Computed values

HgZnS2 (P3m1), +1.6% uniaxial strain along [0001] by PET-MAD-S 1.6 (machine-learned potential) => lowest optical phonon frequency at Γ (imaginary shown as negative) 38.33 1/cm